Relaxed structures from a DFT study of interstitial H in BiSbTe3 (P2/m)

They can include metastable forms and reference structures, such as a clean host or a free molecule. Learned potentials proposed many of the starting structures, and made any amorphous part.

A periodic cell (Bi20HSb20Te60, charge +1), relaxed in r2SCAN+rVV10 with forces of up to 0.12 eV/Å left:
101
Lattice="10.0357 4.3389 -10.3972 -2.5098 13.0166 10.3928 12.5419 4.3389 10.384" pbc="T T T"
Te 7.56 4.348 -6.72
Te 11.227 6.512 -6.631
H 12.487 6.507 -5.318
Te 6.335 6.501 -3.767
Te 9.95 4.332 -3.704
Te 13.899 6.509 -3.735
Te 9.954 8.671 -3.702
Bi 5.034 4.342 -2.038
Sb 8.758 6.502 -2.001
Bi 12.522 8.659 -2.031
Sb 8.769 10.853 -1.983
Sb 16.428 6.508 -1.881
Te 3.765 2.168 0.007
Te 7.524 4.339 -0.004
Te 3.762 6.51 0.004
Te 11.284 6.51 -0.012
Te 7.526 8.682 -0.004
Te 15.051 8.686 -0.012
Te 11.29 10.848 -0.006
Te 18.811 10.843 0.028
Te 7.532 13.022 -0.004
Te 15.046 13.012 -0.008
Te 7.529 17.354 0.004
Sb 21.107 10.849 1.824
Bi 10.014 4.334 2.033
Bi 2.527 4.367 2.03
Sb 6.295 6.521 1.987
Sb 13.794 6.503 1.983
Bi 2.496 8.677 2.031
Bi 10.018 8.675 2.03
Sb 13.801 10.844 1.998
Sb 6.287 10.85 1.988
Bi 10.026 12.996 2.029
Bi 17.496 13.051 2.046
Sb 6.317 15.185 2.049
Sb 13.808 15.181 1.978
Bi 10.065 17.351 2.023
Bi 17.483 8.646 2.06
Te 5.109 4.351 3.695
Te 5.094 8.686 3.686
Te 12.607 8.677 3.689
Te 5.087 13.016 3.701
Te 12.613 13.023 3.693
Te 20.103 13.012 3.654
Te 12.628 17.358 3.693
Te 1.184 6.519 3.76
Te 8.711 6.513 3.759
Te 16.213 6.488 3.77
Te 8.71 10.847 3.759
Te 16.219 10.854 3.766
Te 8.713 15.188 3.762
Te 16.221 15.213 3.767
Te 3.818 6.502 6.613
Te 11.373 6.519 6.616
Te 3.829 10.845 6.631
Te 11.357 10.851 6.622
Te 3.832 15.186 6.625
Te 11.359 15.177 6.624
Te 18.897 15.173 6.615
Te 7.477 4.331 6.708
Te -0.072 8.676 6.699
Te 7.457 8.682 6.685
Te 14.981 8.675 6.695
Te 7.449 13.011 6.7
Te 14.978 13.015 6.695
Te 14.998 17.36 6.716
Bi 10.095 4.343 8.324
Sb 6.194 6.51 8.305
Bi 10.062 8.703 8.336
Bi 17.577 13.022 8.345
Bi 10.036 17.348 8.347
Bi 17.594 17.339 8.345
Sb 13.796 6.513 8.394
Bi 2.508 8.694 8.359
Sb 6.253 10.849 8.4
Sb -1.271 10.856 8.395
Sb 13.781 10.851 8.39
Bi 2.524 13.026 8.353
Bi 10.04 13.024 8.36
Sb 6.251 15.178 8.398
Sb 13.789 15.19 8.398
Te 12.538 8.676 10.386
Te 1.254 10.849 10.394
Te 8.775 10.841 10.391
Te 5.015 13.014 10.389
Te 12.54 13.016 10.388
Te 8.779 15.188 10.386
Te 16.308 15.191 10.382
Te 12.544 17.358 10.387
Te 16.303 19.529 10.359
Sb 11.289 10.843 12.37
Bi 7.51 13.02 12.418
Sb 3.783 15.192 12.383
Sb 11.298 15.182 12.383
Bi 15.031 17.339 12.425
Te 10.104 13.019 14.077
Te 13.727 15.187 14.149
Te 10.099 17.359 14.077
Te 6.204 15.193 14.154
Te 8.857 15.177 17.006
Te 12.474 17.355 17.085

A periodic cell (Bi20HSb20Te60, charge -1), relaxed in r2SCAN+rVV10:
101
Lattice="10.0357 4.3389 -10.3972 -2.5098 13.0166 10.3928 12.5419 4.3389 10.384" pbc="T T T"
Te 7.611 4.458 -6.693
Te 11.232 6.548 -6.679
Te 6.395 6.582 -3.765
Te 9.992 4.37 -3.699
Te 13.892 6.543 -3.725
Te 9.97 8.734 -3.653
Bi 5.03 4.374 -2.131
Sb 8.781 6.557 -1.976
Bi 12.557 8.694 -2.007
Sb 16.323 6.534 -1.946
Sb 8.751 10.895 -1.927
Te 3.785 2.197 -0.069
Te 7.54 4.317 -0.053
Te 3.781 6.514 -0.054
Te 11.303 6.519 0.023
Te 7.535 8.666 0
Te 15.064 8.699 0.019
Te 11.276 15.196 0.005
Te 11.268 10.837 0.063
Te 7.483 13.073 0.073
H 6.917 16.267 1.18
Sb 21.358 10.928 1.924
Bi 2.512 4.347 1.971
Bi 10.021 4.337 1.997
Sb 6.294 6.471 1.954
Sb 13.819 6.505 1.999
Bi 2.486 8.649 1.982
Bi 10.017 8.683 2.048
Bi 17.56 8.697 2.023
Sb 13.807 10.866 2.012
Bi 9.992 13.033 2.044
Bi 17.552 13.037 1.98
Sb 13.805 15.196 1.964
Bi 10.03 17.396 1.988
Sb 6.218 10.816 2.108
Sb 6.19 15.131 2.293
Te 5.082 4.315 3.647
Te 20.16 13.039 3.63
Te 12.593 17.374 3.644
Te 1.176 6.492 3.705
Te 8.695 6.478 3.743
Te 5.067 8.545 3.667
Te 12.619 8.686 3.704
Te 16.269 10.909 3.732
Te 12.612 13.048 3.688
Te 16.247 15.215 3.715
Te 16.26 6.524 3.768
Te 8.697 10.846 3.788
Te 8.743 15.24 3.784
Te 4.862 12.556 3.957
Te 15.09 8.895 6.525
Te 11.338 6.515 6.559
Te 11.368 10.873 6.574
Te 3.836 15.171 6.573
Te 11.38 15.226 6.624
Te 7.453 4.347 6.702
Te 3.816 6.514 6.663
Te -0.072 8.674 6.735
Te 7.45 8.673 6.673
Te 3.781 10.754 6.673
Te 7.446 13.007 6.655
Te 15.022 13.126 6.669
Te 18.909 15.24 6.656
Te 14.997 17.404 6.713
Sb 13.824 6.531 8.226
Bi 10.058 4.358 8.348
Bi 10.064 8.694 8.306
Sb 13.839 10.873 8.28
Bi 2.523 13.015 8.329
Bi 10.046 13.036 8.309
Sb 6.273 15.215 8.348
Sb 6.264 6.516 8.384
Bi 2.491 8.667 8.426
Sb 6.254 10.846 8.376
Sb -1.276 10.866 8.401
Bi 17.591 13.057 8.356
Sb 13.802 15.226 8.393
Bi 10.067 17.38 8.373
Bi 17.574 17.387 8.394
Te 12.708 4.639 10.106
Te 12.582 8.727 10.296
Te 8.79 10.864 10.331
Te 5.016 13.016 10.345
Te 8.764 15.191 10.336
Te 8.795 6.534 10.365
Te 5.02 8.683 10.397
Te 12.54 13.036 10.352
Te 16.305 15.2 10.392
Te 12.553 17.38 10.402
Te 16.352 19.548 10.438
Sb 11.311 10.856 12.299
Sb 3.772 15.191 12.318
Sb 11.284 15.168 12.338
Bi 7.513 13.026 12.379
Bi 15.07 17.306 12.498
Te 10.096 13.005 14.033
Te 13.663 15.129 14.103
Te 6.195 15.18 14.108
Te 10.096 17.344 14.06
Te 8.846 15.192 17.028
Te 12.496 17.315 17.021

A periodic cell (Bi20HSb20Te60, charge +1), relaxed in r2SCAN+rVV10:
101
Lattice="10.0357 4.3389 -10.3972 -2.5098 13.0166 10.3928 12.5419 4.3389 10.384" pbc="T T T"
Te 7.589 4.322 -6.707
Te 11.214 6.5 -6.635
Te 6.328 6.482 -3.766
Te 13.865 6.511 -3.752
Te 9.973 4.306 -3.706
Te 9.943 8.629 -3.663
Bi 5.024 4.318 -2.035
Sb 8.764 6.417 -2.02
Sb 16.287 6.5 -1.997
Bi 12.55 8.668 -2.021
Sb 8.634 10.58 -1.85
Te 3.757 2.168 0.006
Te 7.515 4.323 0.001
Te 3.759 6.489 0.004
Te 11.279 6.499 -0.009
Te 7.505 8.638 -0.033
Te 15.047 8.672 -0.008
Te 11.281 10.842 -0.006
Te 18.815 10.853 -0.001
Te 7.533 13.017 -0.008
Te 15.06 13.018 0.004
Te 11.287 15.193 0.006
Bi 2.467 4.324 2.024
Bi 10.019 4.327 2.021
Sb 13.806 6.494 1.976
Bi 2.504 8.663 1.998
Bi 10.043 8.673 2.035
Bi 17.546 8.695 2.025
Sb 13.799 10.837 1.977
Sb 6.283 10.873 1.996
Sb 21.314 10.853 2.013
Bi 10.024 13.01 2.021
Bi 17.556 13.015 2.037
Sb 6.306 15.184 1.98
Sb 13.803 15.174 1.999
Bi 10.025 17.351 2.029
Sb 6.243 6.429 2.077
Te 5.065 4.308 3.705
Te 1.183 6.511 3.749
Te 16.245 6.501 3.719
Te 5.084 8.669 3.675
Te 12.606 8.659 3.677
Te 8.712 10.837 3.744
Te 16.227 10.84 3.743
Te 5.087 13.016 3.666
Te 12.604 12.996 3.68
Te 20.131 13.008 3.69
Te 8.716 15.175 3.747
Te 12.607 17.343 3.689
Te 8.713 6.497 3.753
Te 16.233 15.173 3.752
H 0.523 9.702 5.471
Te 11.359 6.536 6.63
Te 11.349 10.85 6.642
Te 3.841 10.86 6.646
Te 3.835 15.178 6.641
Te 11.355 15.189 6.637
Te 7.458 4.353 6.707
Te 3.836 6.516 6.652
Te 7.457 8.69 6.71
Te 14.979 8.687 6.699
Te 7.459 13.022 6.704
Te 14.952 13.014 6.683
Te 18.865 15.139 6.657
Te 14.986 17.363 6.704
Te -0.072 8.701 6.769
Bi 10.049 4.374 8.335
Bi 17.501 12.97 8.323
Sb 6.26 6.5 8.407
Sb 13.786 6.533 8.398
Bi 2.578 8.692 8.388
Bi 10.031 8.684 8.366
Sb 6.273 10.843 8.401
Sb 13.765 10.839 8.404
Sb -1.292 10.937 8.446
Bi 2.517 13.016 8.37
Bi 10.043 13.014 8.36
Sb 6.25 15.164 8.405
Sb 13.781 15.187 8.39
Bi 10.042 17.347 8.358
Bi 17.579 17.349 8.352
Te 12.54 4.358 10.39
Te 12.534 8.681 10.396
Te 8.776 10.848 10.395
Te 5.013 13.012 10.405
Te 12.535 13.01 10.386
Te 8.776 15.179 10.393
Te 16.313 15.177 10.365
Te 12.535 17.349 10.376
Te 16.319 19.544 10.372
Bi 15.079 17.418 12.328
Sb 11.3 10.855 12.382
Bi 7.508 13.01 12.427
Sb 3.778 15.147 12.375
Sb 11.277 15.176 12.375
Te 10.103 13.009 14.084
Te 6.195 15.174 14.143
Te 13.758 15.22 14.062
Te 10.093 17.34 14.07
Te 8.848 15.211 17.036
Te 12.478 17.39 17.1

A periodic cell (Bi20HSb20Te60, charge +1), relaxed in r2SCAN+rVV10 with forces of up to 0.22 eV/Å left:
101
Lattice="10.0357 4.3389 -10.3972 -2.5098 13.0166 10.3928 12.5419 4.3389 10.384" pbc="T T T"
Te 7.594 4.328 -6.699
Te 11.254 6.547 -6.721
H 10.555 5.358 -4.924
Te 13.876 6.522 -3.753
Te 6.342 6.533 -3.745
Te 9.973 8.715 -3.682
Te 9.97 4.37 -3.64
Bi 5.034 4.337 -2.03
Sb 16.31 6.506 -2.002
Sb 8.748 6.599 -1.954
Bi 12.553 8.678 -2.026
Sb 8.773 10.879 -1.992
Te 3.769 2.164 -0.017
Te 7.533 4.339 -0.007
Te 3.776 6.524 -0.011
Te 11.289 6.513 0.006
Te 7.524 8.697 -0.003
Te 15.051 8.676 0.01
Te 11.284 10.849 0.001
Te 18.81 10.844 -0.004
Te 7.518 13.021 0.006
Te 15.04 13.002 -0.001
Te 11.285 15.168 0.002
Te 7.522 17.351 -0.002
Bi 2.538 4.411 1.939
Bi 10.025 4.334 2.019
Sb 6.304 6.505 1.976
Sb 13.804 6.494 1.999
Bi 2.494 8.692 2.029
Bi 10.025 8.674 2.025
Bi 17.546 8.67 2.027
Sb 13.814 10.807 1.977
Sb 21.312 10.841 1.972
Sb 6.262 10.851 2.023
Bi 9.991 13.002 2.017
Bi 17.547 13.005 2.013
Sb 6.286 15.197 1.991
Bi 10.031 17.339 1.994
Sb 13.764 15.101 2.083
Te 5.082 4.34 3.664
Te 1.193 6.503 3.727
Te 8.715 6.498 3.741
Te 16.236 6.498 3.748
Te 5.075 8.662 3.682
Te 12.605 8.666 3.686
Te 16.234 10.834 3.739
Te 5.075 13.01 3.694
Te 12.58 12.982 3.708
Te 20.127 13.007 3.668
Te 8.709 15.189 3.742
Te 16.237 15.17 3.749
Te 12.604 17.347 3.669
Te 8.706 10.84 3.757
Te 3.835 6.504 6.644
Te 11.357 6.516 6.633
Te 3.813 10.819 6.626
Te 11.357 10.855 6.641
Te 11.362 15.194 6.645
Te 18.886 15.214 6.627
Te 7.461 4.348 6.705
Te 7.467 8.645 6.686
Te -0.066 8.691 6.704
Te 14.99 8.689 6.701
Te 7.437 12.97 6.734
Te 14.985 13.032 6.698
Te 3.813 15.147 6.668
Te 14.987 17.367 6.706
Bi 2.445 12.974 8.33
Bi 17.573 13.051 8.33
Bi 10.045 4.341 8.359
Sb 6.249 6.49 8.408
Sb 13.783 6.516 8.385
Bi 2.514 8.659 8.362
Bi 10.047 8.672 8.359
Sb -1.283 10.838 8.415
Sb 6.254 10.756 8.37
Sb 13.78 10.844 8.392
Bi 10.041 13.01 8.373
Sb 13.785 15.178 8.403
Bi 10.101 17.37 8.382
Bi 17.56 17.366 8.359
Sb 6.124 14.925 8.545
Te 12.541 8.677 10.374
Te 8.771 10.839 10.383
Te 4.996 12.978 10.359
Te 12.539 13.015 10.381
Te 8.769 15.18 10.388
Te 16.307 15.194 10.389
Te 12.55 17.359 10.393
Te 16.303 19.527 10.387
Sb 11.299 10.836 12.364
Bi 7.536 13.008 12.43
Sb 3.772 15.213 12.391
Sb 11.29 15.177 12.365
Bi 15.044 17.354 12.424
Te 10.101 13 14.069
Te 6.203 15.179 14.137
Te 13.716 15.179 14.131
Te 10.091 17.335 14.069
Te 8.846 15.195 17.033
Te 12.438 17.355 17.07

A periodic cell (Bi10HSb10Te30, charge +1), relaxed in r2SCAN+rVV10 with forces of up to 0.18 eV/Å left:
51
Lattice="-7.5259 8.6777 0.0044 5.0161 4.3389 10.3884 2.5098 8.6777 -10.3928" pbc="T T T"
Sb 1.313 10.856 -8.327
Bi -2.461 13.027 -8.334
Te 0.154 8.65 -6.674
Te 0.145 12.99 -6.661
Te 3.76 10.842 -6.598
Te -3.748 15.179 -6.593
Te -1.105 6.524 -3.725
Te 2.493 8.646 -3.674
Te -1.172 10.806 -3.743
Te -5.079 13.013 -3.669
Te -1.147 15.13 -3.698
Te 2.421 12.966 -3.637
H 2.021 16.44 -2.919
Bi -2.452 8.66 -1.985
Sb 1.289 10.724 -1.998
Bi -2.518 12.945 -2.031
Bi 5.043 12.992 -2.011
Bi -2.419 17.326 -1.99
Sb 1.311 6.493 -1.928
Sb -6.258 10.839 -1.948
Sb 1.133 14.861 -1.751
Te 0.039 4.35 0.044
Te -3.717 6.506 0.037
Te -7.481 8.67 0.013
Te 0.037 8.655 0.043
Te -3.713 10.836 0.041
Te 3.82 10.825 0.021
Te 0.027 12.932 0.034
Te -3.693 15.165 0.041
Te 3.802 15.188 0.011
Te 0.062 17.326 0.03
Sb -1.189 6.483 2.006
Bi 2.542 8.658 2.044
Sb 6.333 10.817 2.004
Bi 2.606 13.067 2.022
Sb -1.182 15.21 2.047
Bi 2.552 4.344 2.066
Bi -5.02 8.663 2.051
Sb -1.261 10.772 2.152
Te 5.16 8.659 3.713
Te -2.389 12.989 3.746
Te 1.252 6.49 3.791
Te -2.408 8.633 3.759
Te 1.291 10.878 3.754
Te 1.285 15.186 3.785
Te 0.159 9.058 6.492
Te 3.853 6.503 6.658
Te -3.67 10.842 6.671
Te -0.056 13.076 6.737
Bi 2.632 8.713 8.358
Sb -1.226 10.935 8.444

A periodic cell (Bi20HSb20Te60, charge +1), relaxed in r2SCAN+rVV10:
101
Lattice="10.0357 4.3389 -10.3972 -2.5098 13.0166 10.3928 12.5419 4.3389 10.384" pbc="T T T"
Te 7.586 4.309 -6.715
Te 11.203 6.493 -6.631
Te 6.322 6.481 -3.759
Te 9.972 4.303 -3.699
Te 13.858 6.503 -3.745
Te 9.932 8.635 -3.641
H 9.482 12.123 -2.977
Bi 5.017 4.325 -2.023
Sb 8.761 6.408 -2.014
Sb 16.288 6.497 -1.992
Bi 12.543 8.668 -2.023
Sb 8.601 10.529 -1.756
Te 3.755 2.17 0.011
Te 7.508 4.322 0.013
Te 3.754 6.49 0.022
Te 11.276 6.498 -0.003
Te 7.47 8.57 0.021
Te 15.041 8.668 -0.006
Te 11.268 10.844 -0.018
Te 18.809 10.847 -0.002
Te 7.539 13.002 -0.019
Te 15.045 13.016 -0.005
Bi 2.455 4.323 2.036
Bi 10.014 4.326 2.031
Sb 13.802 6.493 1.985
Bi 2.498 8.669 2.023
Bi 10.041 8.674 2.042
Bi 17.54 8.676 2.012
Sb 13.799 10.834 1.981
Sb 21.312 10.846 2.01
Sb 6.28 10.87 2.003
Bi 10.023 13.011 2.018
Bi 17.547 13.011 2.034
Sb 6.294 15.177 1.979
Sb 13.8 15.172 1.998
Bi 10.02 17.351 2.03
Sb 6.23 6.417 2.108
Te 5.048 4.29 3.722
Te 16.237 6.499 3.731
Te 5.082 8.672 3.691
Te 12.603 8.663 3.683
Te 8.714 10.84 3.745
Te 16.221 10.832 3.737
Te 5.084 13.009 3.674
Te 12.602 12.995 3.679
Te 20.123 12.999 3.687
Te 8.71 15.174 3.744
Te 12.6 17.336 3.693
Te 1.181 6.502 3.761
Te 8.714 6.499 3.762
Te 16.231 15.168 3.755
Te 0.141 9.06 6.473
Te 3.83 6.516 6.649
Te 11.351 6.534 6.643
Te 3.835 15.187 6.649
Te 11.351 15.186 6.647
Te 7.454 4.348 6.709
Te 7.457 8.69 6.715
Te 14.976 8.698 6.71
Te 3.869 10.882 6.654
Te 11.345 10.855 6.653
Te 7.466 13.025 6.714
Te 14.95 13.012 6.696
Te 18.876 15.138 6.682
Te 14.982 17.358 6.711
Bi 10.034 4.354 8.35
Bi 17.495 12.966 8.336
Sb 6.253 6.495 8.406
Sb 13.773 6.549 8.409
Bi 2.587 8.721 8.361
Bi 10.027 8.681 8.368
Sb 6.284 10.848 8.411
Sb 13.758 10.842 8.417
Sb -1.273 10.958 8.409
Bi 2.523 13.035 8.381
Bi 10.043 13.016 8.375
Sb 6.252 15.164 8.417
Sb 13.777 15.187 8.399
Bi 10.039 17.342 8.369
Bi 17.578 17.351 8.358
Te 12.541 4.345 10.379
Te 12.524 8.69 10.413
Te 8.781 10.849 10.41
Te 1.252 10.856 10.397
Te 5.008 13.013 10.407
Te 12.532 13.014 10.407
Te 8.771 15.179 10.405
Te 16.307 15.177 10.377
Te 12.531 17.346 10.389
Te 16.313 19.535 10.372
Sb 11.292 10.855 12.391
Bi 7.504 13.004 12.435
Sb 3.771 15.144 12.386
Sb 11.273 15.175 12.401
Bi 15.054 17.388 12.368
Te 10.079 13.003 14.096
Te 6.19 15.171 14.15
Te 13.752 15.227 14.093
Te 10.088 17.346 14.084
Te 8.84 15.209 17.032
Te 12.472 17.427 17.104

A periodic cell (Bi20HSb20Te60, charge -1), relaxed in r2SCAN+rVV10:
101
Lattice="10.0357 4.3389 -10.3972 -2.5098 13.0166 10.3928 12.5419 4.3389 10.384" pbc="T T T"
Te 11.236 6.438 -6.662
Te 7.363 4.793 -6.453
Te 10.083 8.446 -3.832
Te 9.986 4.259 -3.721
Te 13.943 6.457 -3.748
Te 6.288 6.567 -3.703
Sb 8.79 10.807 -2.155
Sb 8.811 6.505 -2.067
Bi 12.565 8.62 -2.076
Bi 5.026 4.338 -2.017
Sb 16.34 6.475 -1.973
Te 7.681 12.725 -0.272
Te 11.285 10.792 -0.069
Te 3.762 2.132 -0.01
Te 7.533 4.296 -0.01
Te 3.75 6.493 0.01
Te 11.308 6.464 -0.033
Te 7.56 8.627 -0.046
Te 15.059 8.654 -0.018
Te 18.808 10.837 -0.011
Te 15.043 12.992 -0.029
Te 7.488 17.29 0.041
H 6.926 14.111 1.169
Sb 6.299 6.472 1.943
Sb 6.303 10.764 1.926
Sb 13.785 10.814 1.927
Bi 2.486 4.3 2.021
Bi 10.031 4.307 2
Sb 13.836 6.488 1.96
Bi 10.043 8.634 1.988
Bi 2.494 8.668 2.023
Bi 10.035 12.966 1.973
Bi 17.529 13.011 2.002
Sb 13.792 15.179 1.956
Bi 10.004 17.315 1.987
Bi 17.574 8.71 2.078
Sb 21.273 10.844 2.078
Sb 6.2 15.244 2.292
Te 5.102 8.647 3.647
Te 12.576 12.984 3.631
Te 12.597 17.317 3.649
Te 5.083 4.304 3.659
Te 1.19 6.472 3.745
Te 8.718 6.47 3.718
Te 12.609 8.644 3.652
Te 8.725 10.793 3.7
Te 16.155 10.856 3.71
Te 5.103 12.906 3.694
Te 20.132 13.101 3.661
Te 16.211 15.166 3.717
Te 16.244 6.501 3.751
Te 8.764 15.116 3.756
Te 3.842 6.478 6.619
Te -0.053 8.698 6.646
Te 3.835 10.817 6.628
Te 11.363 10.823 6.633
Te 3.834 15.201 6.625
Te 11.384 15.151 6.63
Te 18.835 15.167 6.591
Te 7.477 4.319 6.717
Te 11.358 6.482 6.652
Te 14.978 8.649 6.729
Te 7.466 8.657 6.702
Te 7.473 12.985 6.692
Te 14.994 13.012 6.711
Te 15.004 17.347 6.694
Bi 2.508 8.637 8.335
Bi 2.516 13 8.333
Bi 10.055 12.988 8.349
Bi 10.065 17.317 8.339
Bi 10.045 4.313 8.388
Sb 6.258 6.479 8.402
Sb 13.765 6.468 8.438
Bi 10.047 8.649 8.361
Sb -1.274 10.828 8.398
Sb 6.259 10.822 8.385
Sb 13.77 10.808 8.41
Bi 17.558 13.019 8.402
Sb 6.27 15.166 8.374
Sb 13.8 15.158 8.375
Bi 17.59 17.336 8.352
Te 12.544 8.677 10.368
Te 1.257 10.814 10.351
Te 8.78 10.829 10.379
Te 5.009 12.987 10.376
Te 12.556 13.025 10.363
Te 8.782 15.158 10.369
Te 16.29 15.2 10.412
Te 12.556 17.341 10.384
Te 16.369 19.51 10.439
Sb 11.302 10.861 12.368
Bi 7.502 12.994 12.39
Sb 3.777 15.164 12.359
Sb 11.303 15.177 12.364
Bi 15.058 17.356 12.409
Te 10.087 13.009 14.056
Te 6.201 15.154 14.119
Te 13.72 15.179 14.126
Te 10.099 17.329 14.055
Te 8.84 15.185 17.031
Te 12.465 17.355 17.092

A periodic cell (Bi20HSb20Te60, charge -1), relaxed in r2SCAN+rVV10 with forces of up to 0.21 eV/Å left:
101
Lattice="10.0357 4.3389 -10.3972 -2.5098 13.0166 10.3928 12.5419 4.3389 10.384" pbc="T T T"
Te 7.584 4.285 -6.752
Te 11.195 6.458 -6.657
Te 13.834 6.505 -3.822
Te 9.959 4.337 -3.682
Te 6.324 6.502 -3.73
Te 9.956 8.665 -3.716
Sb 16.325 6.516 -2.147
Bi 12.565 8.678 -2.082
Bi 5.019 4.342 -2.006
Sb 8.765 6.502 -2.001
Sb 8.755 10.83 -2.012
Te 15.08 8.709 -0.09
Te 11.29 10.849 -0.06
Te 7.518 13.004 -0.052
Te 3.765 2.164 0.02
Te 7.525 4.346 0.027
Te 11.297 6.519 -0.027
Te 7.524 8.669 -0.004
Te 3.731 6.481 0.063
Sb 13.821 6.562 1.932
Sb 13.809 10.837 1.906
Sb 21.335 10.79 1.943
Sb 6.281 15.174 1.92
Sb 13.783 15.151 1.949
Bi 2.477 4.325 2.044
Bi 10.017 4.34 2.027
Sb 6.27 6.512 2.009
Bi 2.454 8.681 2.038
Bi 10.016 8.684 1.983
Bi 17.556 8.669 1.964
Sb 6.273 10.844 1.965
Bi 10.013 13.011 1.981
Bi 17.522 12.973 1.98
Bi 10.011 17.337 1.993
Te 12.622 8.679 3.626
Te 5.06 13.012 3.635
Te 12.587 12.983 3.633
Te 5.079 4.327 3.689
Te 8.729 6.549 3.729
Te 16.243 6.521 3.704
Te 5.073 8.686 3.679
Te 16.218 10.803 3.693
Te 8.711 10.854 3.717
Te 20.107 12.856 3.656
Te 16.151 15.104 3.718
Te 8.696 15.157 3.71
Te 12.587 17.319 3.67
Te 1.154 6.478 3.778
Te 7.558 4.541 6.546
Te 3.834 6.528 6.587
Te 11.4 6.575 6.622
Te 3.844 10.877 6.631
Te 11.337 15.178 6.647
Te 15.005 17.316 6.633
Te -0.083 8.66 6.668
Te 14.975 8.73 6.738
Te 7.484 8.775 6.678
Te 11.368 10.896 6.669
Te 14.965 13.009 6.728
Te 7.459 13.059 6.724
Te 18.824 15.087 6.665
Te 3.852 15.212 6.671
Bi 10.039 4.363 8.262
Sb 6.298 6.514 8.295
Bi 2.512 8.684 8.316
Sb -1.259 10.863 8.348
Bi 17.568 17.344 8.321
Sb 13.785 6.545 8.409
Bi 10.052 8.7 8.361
Sb 6.262 10.87 8.398
Bi 2.537 13.029 8.377
Bi 10.029 13.028 8.406
Bi 17.533 12.988 8.408
Sb 13.76 15.192 8.396
Bi 10.044 17.354 8.352
Sb 13.757 10.886 8.462
Sb 6.273 15.196 8.455
Te 12.695 17.63 10.114
Te 8.785 6.499 10.338
Te 1.232 10.837 10.342
Te 16.321 19.546 10.309
Te 12.537 8.648 10.388
Te 5.003 8.682 10.358
Te 8.763 10.842 10.396
Te 5.012 13.024 10.406
Te 16.283 15.175 10.388
Te 12.482 13.064 10.459
Te 8.805 15.185 10.453
H 11.876 16.264 11.563
Sb 3.77 15.16 12.392
Bi 15.038 17.38 12.361
Sb 11.219 10.792 12.49
Bi 7.526 12.946 12.502
Sb 11.189 15.126 12.665
Te 10.095 17.455 14.092
Te 6.203 15.178 14.16
Te 13.747 15.224 14.15
Te 9.862 12.533 14.328
Te 8.846 15.169 16.967
Te 12.499 17.388 17.086
Te 10.038 17.323 20.726

A periodic cell (Bi20HSb20Te60, charge -1), relaxed in r2SCAN+rVV10:
101
Lattice="10.0357 4.3389 -10.3972 -2.5098 13.0166 10.3928 12.5419 4.3389 10.384" pbc="T T T"
Te 7.599 4.328 -6.734
Te 11.231 6.5 -6.663
Te 6.337 6.516 -3.753
Te 13.891 6.532 -3.789
Te 9.949 4.358 -3.742
Te 9.971 8.674 -3.709
Bi 12.569 8.672 -2.059
Bi 5.002 4.352 -2.041
Sb 8.77 6.509 -1.994
Sb 16.254 6.453 -1.951
Sb 8.778 10.847 -2.019
Te 3.775 2.161 -0.021
Te 7.557 4.341 0.004
Te 3.756 6.509 0.007
Te 11.299 6.506 -0.011
Te 7.534 8.682 -0.019
Te 15.074 8.715 -0.049
Te 11.301 10.859 -0.029
Te 7.53 13.016 -0.031
Sb 6.257 6.517 1.948
Sb 21.353 10.82 1.946
Sb 6.275 15.174 1.944
Sb 13.807 15.2 1.929
Bi 2.514 4.339 2.009
Sb 13.844 6.58 1.977
Bi 10.032 8.695 1.981
Bi 17.566 8.68 1.987
Sb 6.264 10.852 1.985
Sb 13.823 10.878 1.958
Bi 10.025 13.022 1.993
Bi 17.566 13.016 1.976
Bi 10.018 17.35 1.995
Bi 10.009 4.381 2.087
Bi 2.422 8.737 2.066
Te 20.159 12.969 3.648
Te 5.089 4.355 3.673
Te 8.701 6.54 3.723
Te 16.255 6.536 3.737
Te 5.075 8.681 3.659
Te 12.633 8.733 3.652
Te 8.715 10.855 3.723
Te 16.25 10.855 3.718
Te 5.064 13.021 3.654
Te 12.62 13.03 3.653
Te 8.705 15.184 3.722
Te 16.228 15.182 3.72
Te 12.605 17.357 3.66
Te 1.205 6.487 3.751
Te 3.846 6.516 6.61
Te 11.346 6.552 6.64
Te 3.867 10.855 6.621
Te 11.383 10.854 6.62
Te 18.866 15.149 6.639
Te 3.786 15.202 6.587
Te 11.366 15.196 6.6
Te 7.464 4.354 6.678
Te -0.043 8.673 6.677
Te 7.479 8.712 6.68
Te 14.988 8.693 6.686
Te 7.448 13.026 6.651
Te 14.97 13.028 6.706
Te 14.964 17.348 6.696
Bi 10.024 4.324 8.332
Sb 6.289 6.501 8.343
Sb 13.801 6.536 8.343
Bi 2.542 8.691 8.338
Bi 2.543 13.039 8.339
Bi 10.031 13.051 8.329
Sb 6.264 15.206 8.333
Bi 10.034 17.352 8.321
Bi 17.554 17.353 8.339
Bi 10.052 8.713 8.356
Sb -1.259 10.854 8.371
Sb 6.267 10.868 8.38
Sb 13.741 10.919 8.446
Bi 17.545 13.01 8.372
Sb 13.761 15.195 8.415
Te 8.706 15.207 10.2
Te 12.51 17.366 10.346
Te 8.795 6.514 10.364
Te 12.566 8.649 10.359
Te 5.038 8.705 10.369
Te 1.265 10.85 10.368
Te 8.796 10.886 10.408
Te 5.056 13.038 10.404
Te 12.51 13.025 10.363
Te 16.287 15.194 10.376
Te 16.303 19.517 10.357
Sb 11.328 10.788 12.359
Sb 3.766 15.189 12.375
Bi 14.962 17.301 12.447
Bi 7.521 13.001 12.492
Sb 10.71 15.192 12.687
H 8.983 15.186 13.099
Te 10.117 12.718 14.221
Te 6.145 15.203 14.18
Te 13.737 15.19 14.194
Te 10.103 17.664 14.209
Te 8.858 15.18 16.985
Te 12.505 17.345 17.063
Te 10.045 17.336 20.744
